Formula, Case, Method, Remark, Average length of the bonds undergoing the stretching vibration [Å]
Ru(0001) (clean), "band of the N-N stretch of NH2 bonded to N and Ru (mixed with the skeletal bend at Ru bonded to N and 9 Ru; one mode per cell) at the reacting site after the step N2H4 → NHNH2* + H* (N2H4 dissociates at a bond to H), 1.0 nm² cell", GGA-PBEsol, the product may have lower forms, 1.439
β-Si3N4(0001) surface terminated with 6.0 NH2 and 6.0 NH per nm², "band of the N-C stretch of CH3 bonded to N (the 3rd highest in wavenumber of 3 such; 2 modes per cell) at the reacting site after the step N-H* + Hf(NEtMe)4 → N-Hf(NEtMe)3* + HNEtMe, 1.5 nm² cell", rev-vdW-DF2, the product may have lower forms, 1.462